Calculated properties

- H10B2N2 (Pc): HSE06 hybrid DFT theoretical band-gap energy 7.50 eV
- Mg2BiBr (#63): HSE06 hybrid DFT theoretical band-gap energy 1.72 eV
- Co3SnO8 (#186): r²SCAN+U theoretical band-gap energy 1.46 eV
- CeIBrF (#160): HSE06 hybrid DFT theoretical band-gap energy 3.92 eV
- RbTl2TiBr6 (#2): HSE06 hybrid DFT theoretical band-gap energy 2.37 eV
- Cs2MoBr2Cl4 (#139): HSE06 hybrid DFT theoretical band-gap energy 1.48 eV
- La8IrZn2 (C2/m): r2SCAN meta-GGA theoretical band-gap energy 0.00 eV
- Ba2LaWO6 (#12): HSE06 hybrid DFT theoretical band-gap energy 1.04 eV
- TlAg3HfTe4 (#215): HSE06 hybrid DFT theoretical band-gap energy 2.35 eV
- Rb2NiS2 (#71): HSE06 hybrid DFT theoretical band-gap energy 2.64 eV
- hcp Pd (P63/mmc): HSE06 hybrid DFT theoretical band-gap energy 0.00 eV [lab value: Pd (phase not stated): band gap = 0 eV (a metal, no gap)]
- Pd9Ga2Sb (#123): r2SCAN meta-GGA theoretical band-gap energy 0.00 eV
- Ca3Mn2N4 (#12): HSE06 hybrid DFT theoretical band-gap energy 0.14 eV
- RbBaAlH6 (#216): HSE06 hybrid DFT theoretical band-gap energy 3.94 eV
- ordered Sr0.5Ca0.5Pd (#225): r2SCAN meta-GGA theoretical band-gap energy 0.00 eV
- LiLaO2 (#14): GW (G0W0 from r²SCAN) theoretical band-gap energy 5.72 eV
- LaSnH (#63): HSE06 hybrid DFT theoretical band-gap energy 0.00 eV
- Li4RuIrO6 (#5): HSE06 hybrid DFT theoretical band-gap energy 1.06 eV
- Mg2ScWO6 (#1): HSE06 hybrid DFT theoretical band-gap energy 1.75 eV
- cubic double perovskite Ba2LuOsO6: HSE06 hybrid DFT theoretical band-gap energy 1.90 eV
- Mg14CrVO16 (#123): HSE06 hybrid DFT theoretical band-gap energy 2.85 eV
- C5H4Cl2Cu3N3 (P21/m): HSE06 hybrid DFT theoretical band-gap energy 2.12 eV
- C2H12MoN6O4 (P21/m): HSE06 hybrid DFT theoretical band-gap energy 5.70 eV
- ZnSn2O2(PO4)2 (#43): HSE06 hybrid DFT theoretical band-gap energy 4.71 eV
- K3MoN3 (#63): HSE06 hybrid DFT theoretical band-gap energy 2.18 eV
- NaCmCl4 (#2): HSE06 hybrid DFT theoretical band-gap energy 5.85 eV
- C20H24N6NiO4 (#2): r²SCAN+rVV10 theoretical band-gap energy 1.69 eV
- SrVHTeO6 (#14): r2SCAN meta-GGA theoretical band-gap energy 3.66 eV
- YB3O6 (#72): GW (G0W0 from r²SCAN) theoretical band-gap energy 8.24 eV
- NaAgMgF4 (Imma): HSE06 hybrid DFT theoretical band-gap energy 4.17 eV
- Sr2HgOsO6 (#146): HSE06 hybrid DFT theoretical band-gap energy 1.39 eV
- Sr2Pd3PtIn4 (#115): r2SCAN meta-GGA theoretical band-gap energy 0.00 eV